Computed values

AlTiB4 (space group P6/mmm) was studied in r2SCAN, where its volume per atom equals 8.5 A^3/atom.

Within PBEsol, Mn4PAs3 (space group Pm) (+1.2% uniaxial strain along [001]) is found to have a magnetic moment of 0.76 μ_B/atom.